InGaZnO4 (amorphous, low density, 5.24 g/cm³), O atom (bonded to 1 Ga and 3 Zn; to 1 Ga and 2 Zn without the defect; 2.58 Å from the defect) at an O vacancy holding two H (charge 0; as two H on metals; the missing O was bonded to 2 In and 2 Zn; nearest metals In at 1.9 Å, In at 2.2 Å, Zn at 2.3 Å, Zn at 2.3 Å and Ga at 3.4 Å) / r2SCAN meta-GGA (remark: such values missed their lab check; a learned potential made the glass) / ¹⁷O quadrupole coupling C_Q (eQV_zz/h) 3.74 MHz / quadrupole asymmetry parameter η 0.50